First-principles data

C7H11ClCuN2O [P-1] by r²SCAN+rVV10 => DOS effective mass md* of the conduction band 17 mₑ, NC (300 K) 1.8e+21 cm^-3, gap to the next-higher conduction band in the same spin channel 2.29 eV, DOS effective mass m*_DOS (holes) 19 mₑ, VB effective density of states at room temperature 2e+21 cm^-3, separation of the two highest valence bands in the VBM spin channel 0.18 eV
Heusler Ru2HfSn by r²SCAN => bulk modulus divided by modulus of rigidity 1.78, longitudinal speed of sound 5.49 km s⁻¹, shear wave velocity 3.11 km s⁻¹, mean acoustic wave velocity 3.46 km s⁻¹, Debye temperature TD 405 K, minimum lattice thermal conductivity 1.0 W/mK
Y2Pt2Sn [Cmmm] by r²SCAN => free-carrier plasma energy without interband screening 4.73 eV, smallest eigenvalue of the unscreened plasma frequency tensor 3.69 eV, lowest bulk plasmon energy 13.48 eV, total solar absorptance of an opaque surface 45 %, visible transmittance T_vis at a film thickness of 10 nm 25 %, spectral width of the indefinite-permittivity range 0.00 eV
RhPtZnIn [F-43m] by r²SCAN => plasma frequency 5.76 eV, square root of the mean-square Fermi velocity 5.82 ×10⁵ m/s, interconnect figure of merit ρλ 11.2 ×10⁻¹⁶ Ω m², spin polarization of the current 14 %
Ti2Pd2SnGe [Pm] by r²SCAN+SOC => r2SCAN+SOC band gap 0.59 eV
Sc3InN2 [P6_3/mmc] by r²SCAN => avg. Bader charge (Sc) 1.68 e, avg. Bader charge (In) -1.12 e, avg. Bader charge (N) -1.96 e
CoGe2 [Pnnm] by r²SCAN => avg. Bader charge (Co) -0.16 e, avg. Bader charge (Ge) 0.08 e
CaLaY2S4 [P2/m] by r²SCAN => wavelength at the reflectance minimum 400 nm, R at the reflectance dip 4 %